Crystal; Space group; Functional; Remark; top zone-centre optical mode [cm^-1]
Ga4AlP3As2; R3m; MACE-MPA-0 (machine-learned potential); without LO-TO splitting; 402